First-principles data

At the r²SCAN on r²SCAN+rVV10 geometries level, a surface Si atom (bonded to 2 Si and Ge, and to Cl of the adsorbate; 0.7 Å below the adsorbate-free surface's top heavy atom) beside intact adsorbed ZrCl4 on bare Si0.5Ge0.5(100), with buckled dimers (p(2×2)) (coverage 0.82 per nm²) (remark: one random arrangement of the alloy) shows a ground-state partial charge on Si from Bader analysis of 0.24 e and a q_Bader(Si) with the core hole (hole charge included) of -0.58 e.

According to r²SCAN on r²SCAN+rVV10 geometries, a surface Si atom (bonded to 2 Si, and to O of the adsorbate; 0.3 Å above the adsorbate-free surface's top heavy atom) beside intact adsorbed acetic acid on bare Si(111), with adatoms and rest atoms (2×2) (coverage = 0.65/nm2) (remark: the real surface's full reconstruction is left out; at best metastable, as a reacted form is lower; a bond of the surface opens) has a ground-state partial charge on Si from Bader analysis of 0.88 e and a q_Bader(Si) with the core hole (hole charge included) of 0.26 e.